We ran PBEsol on CsKTi2O12I2 (C2) and found that its enthalpy of mixing ΔH_mix from the P312 end members CsTiO6I and KTiO6I is 8.016 meV per atom.